Calculated properties

Formula; Symmetry; System; Method; Remark; Result; measured
VCoAg; Imm2; (100) facet, 6.0 Å thick film; GGA-PBE; doubtful; DOS within ~0.2 eV of EF 1.526 states/eV per atom; -
ordered W0.75Mo0.25; Immm; (010) facet, 4.5 Å thick film; r²SCAN; -; DOS within ~0.2 eV of EF 0.885 states/eV per atom; -
Pd (palladium); -; (001)-cut slab, with a thickness of about 10 Å; WC; -; DOS within ~0.2 eV of EF 2.169 states/eV per atom; -
ordered W0.5Mo0.5Si2; C2/m; (110) facet, 11.8 Å thick film; AM05; -; DOS within ~0.2 eV of EF 0.430 states/eV per atom; -
NbMoN2; P-6m2; -; GGA-PBEsol; -; DOS within ~0.2 eV of EF 0.443 states/eV per atom; -
β-tin; I41/amd; (100) facet, 8.7 Å thick film; PBE+SOC; -; DOS within ~0.2 eV of EF 0.548 states/eV per atom; -
NiSi (nickel monosilicide); Pmmn; (001) facet, 14.0 Å thick film; r²SCAN; -; DOS within ~0.2 eV of EF 0.376 states/eV per atom; -
TaAsP; C2/m; (010) facet, 10.0 Å thick film; GGA-PBEsol; -; DOS within ~0.2 eV of EF 0.286 states/eV per atom; -
bcc molybdenum; -; (111) facet, 9.9 Å thick film; BLYP; -; DOS within ~0.2 eV of EF 0.757 states/eV per atom; -
TiTaRu2; P4/mmm; (110) facet, 8.7 Å thick film; rev-vdW-DF2; -; DOS within ~0.2 eV of EF 0.688 states/eV per atom; -
Fe3Ni2; R-3m; -; GGA-PBEsol; -; "DOS within ~0.2 eV of EF 1.146 states/eV per atom; spin polarization P close to the Fermi level -64.56 %; max. atomic spin moment ms 2.626 μ_B"; Fe0.6Ni0.4 (alloy, Fm-3m): ordered moment 2.44 μB (polycrystal, for Fe, 298 K, disordered, neutron scattering)
Ta2V; Fmmm; (001) surface, 6.6 Å film; GGA-PBEsol; -; DOS within ~0.2 eV of EF 1.299 states/eV per atom; -
PtAu; R-3m; -; GGA-PBEsol; -; "DOS within ~0.2 eV of EF 0.587 states/eV per atom; average band velocity magnitude at EF 6.437 10⁵ m/s"; -
beta′-CuZn; -; (110) facet, 10.3 Å thick film; optB88-vdW; -; DOS within ~0.2 eV of EF 0.345 states/eV per atom; -
ThTl3; Pm-3m; (111) facet, 8.2 Å thick film; r2SCAN+SOC; -; DOS within ~0.2 eV of EF 0.771 states/eV per atom; -
TaSe2 (tantalum diselenide); P63/mmc; free-standing 2D crystal, thickness of 3 layers; PBE+D3(BJ); -; DOS within ~0.2 eV of EF 0.802 states/eV per atom; -
TiNbCN; R3m; -; GGA-PBE; -; DOS within ~0.2 eV of EF 0.353 states/eV per atom; -
Al2PbGeI2; P3m1; free-standing 2D crystal, thickness 1 layer; PBE+D3; -; DOS within ~0.2 eV of EF 0.350 states/eV per atom; -
LiFeAs (lithium iron arsenide); P4/nmm; (100) facet, 7.6 Å thick film; GGA-PBE; -; "DOS within ~0.2 eV of EF 0.615 states/eV per atom; spin polarization P close to the Fermi level -25.23 %; max. atomic spin moment ms 2.104 μ_B"; -
LaAu; Cmcm; -; r²SCAN; -; "DOS within ~0.2 eV of EF 0.637 states/eV per atom; average band velocity magnitude at EF 4.909 10⁵ m/s"; -
fcc copper; -; (001) facet, 7.1 Å thick film; revPBE; -; DOS within ~0.2 eV of EF 0.315 states/eV per atom; -
ordered Hf0.4Zr0.2Ti0.4N; I4/mmm; (110) facet, 4.4 Å thick film; GGA-PBEsol; -; DOS within ~0.2 eV of EF 0.511 states/eV per atom; -
RuNbO4; Cmmm; (010) facet, 9.9 Å thick film; GGA-PBEsol; -; DOS within ~0.2 eV of EF 0.728 states/eV per atom; -
TiGa3; -; (100) film, about 8 Å thick, with Si for the outermost Ga; GGA-PBEsol; -; DOS within ~0.2 eV of EF 0.452 states/eV per atom; -
Pt3Se4Te2; P3m1; free-standing 2D crystal, thickness of 2 layers; r²SCAN; -; DOS within ~0.2 eV of EF 0.257 states/eV per atom; -
Ni2TlS2; -; (101) film, about 7 Å thick, with Te for the outermost S; r²SCAN; -; DOS within ~0.2 eV of EF 0.971 states/eV per atom; -
TiS2 (titanium disulfide); P-3m1; free-standing 2D crystal, thickness of 2 layers; PBE+D3(BJ); doubtful; DOS within ~0.2 eV of EF 0.139 states/eV per atom; -
Rh3Te2; Cmcm; -; GGA-PBE; -; DOS within ~0.2 eV of EF 0.651 states/eV per atom; -
Mg2Sb3; P-3m1; (11-20) facet, 7.2 Å thick film; GGA-PBE; -; DOS within ~0.2 eV of EF 0.455 states/eV per atom; -
TiNiSi4; P4/mmm; -; r²SCAN; -; DOS within ~0.2 eV of EF 0.350 states/eV per atom; -
orthorhombic tungsten diphosphide; -; (010) facet, 16.7 Å thick film; GGA-PBE; -; DOS within ~0.2 eV of EF 0.316 states/eV per atom; -
WMo2C3; Cm; -; GGA-PBEsol; -; "DOS within ~0.2 eV of EF 0.195 states/eV per atom; G_Hill 270.4 GPa; isotropic Young's modulus in the Voigt–Reuss–Hill (VRH) scheme 657.1 GPa; VRH Poisson's ratio 0.215; longitudinal sound velocity vl (polycrystalline) 8.161 km s⁻¹; polycrystalline transverse sound velocity 4.917 km s⁻¹"; -